Computed values

SiO₂ (amorphous), one Cl2 molecule, site of lowest insertion energy in one supercell, nearest atom of the unperturbed glass 3.43 Å from its center, tightest contact Cl–O 2.90 Å
functional: r2SCAN on r2SCAN+rVV10 geometries
remark: not checked against measurements; a learned potential made the glass
incorporation energy E_inc (free-gas reference, negative means bound): -0.22 eV